Simulation summary

ZnBeSi2O6 [Ibam] was studied in r²SCAN, where its formation enthalpy equals -2.73 eV atom⁻¹. BiSc$_2$OsO$_8$ [Cmmm, #65] was studied in r²SCAN, where its formation enthalpy equals -2.23 eV atom⁻¹. Rb$_3$NpSn$_2$Te$_6$ [C2/m, #12] was studied in r²SCAN+rVV10, where its formation enthalpy equals -0.90 eV atom⁻¹. Within r²SCAN, TlY(CO$_3$)$_2$ [C2/c, #15] is found to have a formation enthalpy of -2.09 eV atom⁻¹. Within r²SCAN, Sr$_3$CaAu$_2$ [C2/m, #12] is found to have a formation enthalpy of -0.56 eV atom⁻¹. Ti$_2$Ta$_4$In$_3$C$_3$ [C2/c, #15] was studied in r²SCAN, where its formation enthalpy equals -0.61 eV atom⁻¹. Within r²SCAN, Rb6Pd2O5 [Cm] is found to have a formation enthalpy of -0.98 eV atom⁻¹. Within r²SCAN, Ba$_2$SnGe$_3$ [Fmmm, #69] is found to have a formation enthalpy of -0.55 eV atom⁻¹. SbOF$_3$ [P-1, #2] was studied in r²SCAN+rVV10, where its formation enthalpy equals -2.15 eV atom⁻¹. Sc8SbAs3Te4 [R-3m] was studied in r²SCAN, where its formation enthalpy equals -1.43 eV atom⁻¹. CsHgPO$_4$ [Pnma, #62] was studied in r²SCAN, where its formation enthalpy equals -1.91 eV atom⁻¹. HfTi$_2$Ge [Cmcm, #63] was studied in r²SCAN, where its formation enthalpy equals -0.56 eV atom⁻¹.